DFT results

Task: estimate the HSE06 result for C11b molybdenum digermanide (uniaxial [001] strain of +1.6%, laterally clamped).
Answer: density of states within about 0.2 eV of the Fermi level 0.095 states/eV per atom, energy relative to the unstrained cell 4.613 meV/atom and uniaxial stress, positive in tension 5.985 GPa

Task: estimate the PBEsol result for TiCuAg (I4mm).
Answer: elastic constant C33 214.6 GPa, elastic constant C44 75.96 GPa and largest spin moment on one atom 0.269 μB

Task: estimate the SevenNet-0 (machine-learned potential) result for tetragonal AuCuPdTi (I$\bar{4}$m2, no. 119).
Answer: bulk modulus 172 GPa

Q: What does PBEsol give for monoclinic ordered Hg$_{0.75}$Zn$_{0.25}$Te (Pm, no. 6)?
A: The elastic Debye temperature is 148.9 K.